Simulation summary

r2SCAN+rVV10 run on perovskite cell of 8 BaTiO3 units with co-substitution of 1 Ba by Y and 1 Ti by Al, one quasi-random cell, stress-free, space group Cm (remark: not checked against measurements) finished: average length of the bonds to barium = 2.814 Å, shortest Ba bond length = 2.728 Å, effective coordination number (ECoN) of Ba = 11.9, largest deviation of Ba from its ideal lattice site = 0.10 Å, average length of the bonds to yttrium = 2.456 Å, shortest Y bond length = 2.307 Å
r2SCAN+rVV10 run on perovskite BaTiO3 with 1 Nd for Ba and 1 Al for Ti in 8 formula units, one quasi-random cell, stress-free, space group R3m (remark: not checked against measurements) finished: average length of the bonds to barium = 2.814 Å, shortest Ba bond length = 2.751 Å, effective coordination number (ECoN) of Ba = 11.9, largest deviation of Ba from its ideal lattice site = 0.07 Å, average length of the bonds to neodymium = 2.657 Å, shortest Nd bond length = 2.498 Å
r2SCAN+rVV10 run on Ruddlesden-Popper-type Ba4Hf3O10, (001) film at 0% biaxial strain, space group I4/mmm (remark: not checked against measurements) finished: average length of the bonds to barium = 2.900 Å, shortest Ba bond length = 2.639 Å, effective coordination number (ECoN) of Ba = 10.3, largest deviation of Ba from its ideal lattice site = 0.06 Å, average length of the bonds to hafnium = 2.083 Å, shortest Hf bond length = 2.075 Å